DFT results

According to PBE, the TaTiSi2(11-20) surface in P-6m2 (5.8 Å film) has a density of states within about 0.2 eV of the Fermi energy of 0.757 states/eV per atom.

At the PBE level, neutral interstitial N (N_i) in TiZr3N2 in Amm2 (24-atom cell, from the pure elements) shows a defect formation energy of -2.73 eV.